According to DFT (PBEsol), V_Sr (q = 0) (site 1 of 2) in ordered Ba₀.₂₅Sr₀.₇₅S (P4/mmm) (32-atom cell, from the pure elements) has a defect formation energy of 7.60 eV.
According to PET-MAD-S 1.6 (machine-learned potential), Al_Ir (q = 0) (8-fold site) in TaIr₅Al₄ (P4/mmm) (40-atom cell, from the pure elements) has a defect formation energy of 2.20 eV.
At the DFT (PBEsol) level, V_As (q = 0) in Y₆As₂PS₃ (P-1) (36-atom cell, from the pure elements) shows a defect formation energy of 3.41 eV.
At the hybrid DFT (HSE06) level, V_Ca (q = 0) in Ca₂Zn₂In (P4/mbm) (30-atom cell, from the pure elements) (remark: doubtful: it includes the strain energy of another functional's geometry) shows a defect formation energy of 1.73 eV.
According to r2SCAN+SOC, a neutral As vacancy (site 1 of 3) in Sr2MgCu3As4 (P-4m2) (40-atom cell, from the pure elements) (remark: doubtful: it includes the strain energy of another functional's geometry) has a defect formation energy of 0.69 eV.
At the DFT (PBEsol) level, V_Li (q = 0) in LiNb₂O₄ (Pnnm) (28-atom cell, from the pure elements) shows a defect formation energy of 3.27 eV.
At the r2SCAN+SOC level, Ga_Pd (q = 0) in BaPdGa₆ (P4/mmm) (32-atom cell, from the pure elements) shows a defect formation energy of 1.22 eV.
At the hybrid DFT (HSE06) level, a neutral Hf vacancy in HfTa2NbC4 (Pmm2) (32-atom cell, from the pure elements) (remark: doubtful: it includes the strain energy of another functional's geometry) shows a defect formation energy of 6.14 eV.
At the DFT (PBEsol) level, Vac_V (q = 0) (site 4 of 7) in V₁₅W (Cmmm) (32-atom cell, W-rich) shows a defect formation energy of 2.87 eV.
According to DFT (PBEsol), Rh_Pt (q = 0) in RhPt₃Al₄ (R3) (32-atom cell, from the pure elements) has a defect formation energy of 0.25 eV.
At the DFT (PBEsol) level, a neutral Rh vacancy (site 1 of 3) in Sr2Rh4AgSn3 (P-4m2) (30-atom cell, from the pure elements) shows a defect formation energy of 1.33 eV.
At the rev-vdW-DF2 level, V_Mo (q = 0) (next to 3 S and 3 Se) in ordered W₀.₂₅Mo₀.₇₅SSe (P-6m2) (36-atom cell, from the pure elements) shows a defect formation energy of 5.54 eV.
At the DFT (r2SCAN) level, a neutral Y interstitial in CaY3Ag4 (P4/mmm) (32-atom cell, from the pure elements) shows a defect formation energy of 3.15 eV.
According to DFT (PBEsol), Hf_Ti (q = 0) in HfTiMnRh (P4mm) (32-atom cell, from the pure elements) has a defect formation energy of 0.16 eV.
According to hybrid DFT (HSE06), V_In (q = 0) (next to 1 Ag and 8 Au) in Au₆AgIn₃ (P2₁/m) (40-atom cell, from the pure elements) (remark: doubtful: it includes the strain energy of another functional's geometry) has a defect formation energy of 1.17 eV.
At the hybrid DFT (HSE06) level, V_Ti (q = 0) in SrTi₂Nb₂O₆ (P4/mmm) (44-atom cell, from the pure elements) (remark: doubtful: it includes the strain energy of another functional's geometry) shows a defect formation energy of 4.79 eV.
At the DFT (PBEsol) level, Nᵢ (q = 0) in CaPtP (P2₁3) (24-atom cell, from the pure elements) shows a defect formation energy of 0.69 eV.
At the DFT (PBEsol) level, a neutral Ti vacancy (next to 1 Al, 12 Fe and 3 Ti) in Ti3Fe8Al (R3m) (36-atom cell, from the pure elements) (remark: doubtful) shows a defect formation energy of 3.95 eV.
According to AM05, Sb_In (q = 0) (site 3 of 4) in ordered In₀.₅Al₀.₅As₀.₆₂₅Sb₀.₃₇₅ (Cm) (32-atom cell, from the pure elements) (remark: doubtful: it includes the strain energy of another functional's geometry) has a defect formation energy of 1.46 eV.
According to SCAN+rVV10, a neutral Sc-on-Rh antisite (4-fold site) in Sc2Rh5CuB2 (P4/mbm) (40-atom cell, from the pure elements) (remark: doubtful: it includes the strain energy of another functional's geometry) has a defect formation energy of 1.75 eV.
At the vdW-DF2 level, Nᵢ (q = 0) in SrMg₁₁Ni (P-1) (26-atom cell, from the pure elements) shows a defect formation energy of -1.56 eV.
At the DFT (r2SCAN) level, a neutral Ag vacancy (site 3 of 3) in La4Pd2Ag5 (P-1) (33-atom cell, from the pure elements) shows a defect formation energy of 0.47 eV.
According to SevenNet-0 (machine-learned potential), V_Sn (q = 0) (site 2 of 3) in ordered SnS₀.₂Te₀.₈ (C2/m) (30-atom cell, from the pure elements) has a defect formation energy of 0.36 eV.
At the DFT (r2SCAN) level, V_P (q = 0) in CsZn₄P₂As (P4/mmm) (32-atom cell, from the pure elements) (remark: doubtful) shows a defect formation energy of 2.42 eV.